DFT results

Task: estimate the r2SCAN result for SiO2 in C2/m.
Answer: elastic stiffness C11 67.0 GPa, elastic stiffness C12 47.8 GPa, elastic stiffness C13 -1.3 GPa, elastic stiffness C22 73.4 GPa, elastic stiffness C23 26.6 GPa and elastic stiffness C33 83.6 GPa

Q: What does r2SCAN give for InTa4 in C2/m?
A: The DOS at the Fermi level (SOC included) is 0.91 per eV per atom.